Mg3Ru2PtSn3 (P-62m), (10-10) surface, 12.9 Å film; r²SCAN; average distance from each atom to its closest neighbor: 2.672 Å; film thickness (nucleus to nucleus): 11.56 Å; shortest interatomic distance: 2.625 Å
Ni3Cu (I4/mmm), neutral Ni-site vacancy (site 2 of 3), 32 atoms/cell; r²SCAN+rVV10; N(E) within ~0.4 eV of EF: 1.060 states/eV per atom; degree of spin polarisation around EF: -68.11 %; net magnetic moment of the simulation cell (spin only): 13.96 Bohr magnetons; largest on-site spin moment: 0.750 Bohr magnetons
In3GaTe3Se, free-standing 2D crystal; HSE06 (remark: doubtful: it includes the strain energy of another functional's geometry); mixing enthalpy ΔH_mix with respect to In3GaSe4 and In3GaTe4 in the same 2D structure: 22.71 meV/atom
NbPdSi (Pnma); r²SCAN; formation enthalpy: -0.7 eV atom⁻¹
MgY2ScC (P4/mmm), neutral Y-site vacancy, relative to the pure elements, supercell of 30 atoms; LDA (remark: doubtful: it includes the strain energy of another functional's geometry); energy of formation: 3.7 eV
Mg2LaPd2 (I4/mmm); r²SCAN; cell parameter a: 4.166 Å; unit-cell edge length c: 12.38 Å; density: 6.187 g cm⁻³; average distance from each atom to its closest neighbor: 2.817 Å; shortest interatomic distance: 2.710 Å
WTiMo2Se7S (P1), far configuration; r²SCAN; N(E) within ~0.4 eV of EF: 0.327 states/eV per atom
Y2ZrIr3 (P63/mmc), (10-10) slab, 4.9 Å thick film; r²SCAN+SOC; work function Φ: 3.3 eV
HPbOI (Pnma), (010) slab, 6.3 Å thick film; r²SCAN+rVV10; ionization energy: 5.7 eV
Fe2CoNi3 (P-3m1), (10-10) slab, 4.3 Å thick film; r²SCAN; net magnetic moment μ: 1.7 Bohr magnetons per atom
Mo4BSi (P4/mcc); optPBE-vdW (remark: doubtful: it includes the strain energy of another functional's geometry); formation enthalpy: -0.2 eV atom⁻¹
strontium stannate (SrSnO3) (Cmcm), (110) slab, 6.1 Å thick film; r²SCAN+D3(BJ); conduction band minimum below the vacuum level: 3.3 eV
double perovskite Ca2ScSbO6; HSE06; computed largest gap near EF: 5.782 eV; computed gap between the highest occupied and lowest unoccupied levels: 5.782 eV
InBiTe2 (R3m); r²SCAN; computed largest gap near EF: 0.459 eV; computed gap between the highest occupied and lowest unoccupied levels: 0.459 eV
Ti2NbMo3 (C2), substitutional Fe on the Mo site (next to 6 Mo, 4 Nb and 4 Ti), 1/12 substitution; BEEF-vdW (remark: doubtful: it includes the strain energy of another functional's geometry); substitution energy: 0.3 eV
K4PdAs2 (R-3m), (11-20) slab, 8.3 Å thick film; BLYP; computed band gap: 0.0 eV